DFT-HSE06 run on Ge4SeS3 in P-1, Sn on S's site, an ordered alloy, on the 2i site with 3 Ge neighbours at a mean 2.43 Å (remark: this charge state isn't settled) finished: distance from the Sn atom to its nearest neighbour, Ge (charge -2) = 2.66 Å, displacement of the Sn atom from the lattice site (charge -2) = 0.19 Å